First-principles data

According to HSE06 ΔSCF on r2SCAN+rVV10 geometries, a Si atom (bonded to 4 Cl, and to N of the surface) of intact adsorbed SiCl4 on (2×1)-reconstructed Si(100) surface with one Si–NH$_2$ and one Si–H per dimer, all Si–NH$_2$ on the same side of the row (coverage 0.85 per nm²) (remark: its lab check passed, but had no case like this; less sure, as electrons probably drifted into a level that the hole pulls down) has a BE(Si 2p3/2) relative to E$_{vac}$ of the surface prior to adsorption (single-line experimental calibration) of 107.67 eV and a Si 2p3/2 BE shift from the substrate signal of 4.31 eV. At the r2SCAN ΔSCF on r2SCAN+rVV10 geometries level, a Si atom (in Cl5Si2; bonded to 2 Cl and Si, and to Ge of the surface) of reacted Si2Cl6 (split into Cl5Si2 (on Ge) and Cl (on Si)) on clean p(2×2)-reconstructed Si$_{0.5}$Ge$_{0.5}$(100) surface with asymmetric dimers (coverage 0.82 per nm²) (remark: its lab check passed, but had no case like this; one random arrangement of the alloy; other products may be lower) shows a BE(Si 2p3/2) relative to E$_{vac}$ of the surface prior to adsorption (single-line experimental calibration) of 106.68 eV, a Si 2p3/2 BE shift from the substrate signal of 2.47 eV, a Si 2p3/2 XPS shift due to initial-state effects, measured from the substrate's own peak of 1.75 eV and a final-state (screening) contribution to the Si 2p3/2 binding energy shift from the substrate line of 0.72 eV.